Computed values

With DFT-HSE06, we obtain for Hf on Zr's site next to La on Zr's site in monoclinic ZrO2 in P21/c (charge 0, spin 1/2, about C1 symmetry, nucleus: O with 1 Hf at 2.04 Å, 1 O at 2.11 Å, 1 Zr at 2.12 Å and 1 La at 2.38 Å, with the most spin) (remark: a lower, rearranged state exists) an isotropic ¹⁷O hyperfine coupling a of -57.0 MHz, an axial ¹⁷O hyperfine coupling b (A∥ = a + 2b) of -78.8 MHz, a quadrupole coupling eQVzz/h of ¹⁷O of -7.96 MHz, a field-gradient asymmetry η of 0.31, a net spin on the atom (in its Voronoi cell) of 0.477 electrons and a net s spin on the atom (in its PAW sphere) of 0.010 electrons.
With DD-PBE0 on HSE06 geometries, we obtain for the Sc(Hf)-Li(i) complex in monoclinic HfO2 (charge +1, spin 1/2, about C1 symmetry, nucleus: O with 3 Hf at 2.03 to 2.18 Å, 2.79 Å from the atom with the most spin) an isotropic ¹⁷O hyperfine coupling a of -6.39 MHz, an axial ¹⁷O hyperfine coupling b (A∥ = a + 2b) of -6.68 MHz and a net spin on the atom (in its Voronoi cell) of 0.037 electrons.